Calculated properties

Q: What does HSE03 give for CdI2-type platinum dioxide?
A: The computed lowest direct bandgap is 3.260 eV.

Task: estimate the PBEsol result for Co1 Fe3(100) surface (Pmma, orthorhombic) (7.9 Å slab).
Answer: work function 4.97 eV

Task: estimate the r²SCAN result for As substituting for C (next to 1 Si) in HfSiC2 (P3m1) (1 in 16).
Answer: total spin magnetic moment of the cell 0.998 μB and largest local magnetic moment (spin contribution) 0.147 μB

Task: estimate the r²SCAN result for Tl4SeS3 (Fmm2).
Answer: V/N 27.5 A^3/atom